Simulation summary

PET-OMat-S+D3(BJ) (machine-learned potential) run on willemite-II silicon nitride finished: formation enthalpy = -1.2 eV atom⁻¹ [observed: Si3N4 (phase not stated): formation enthalpy = -787.8 kJ/mol, or -1.166 eV/atom (298.15 K)]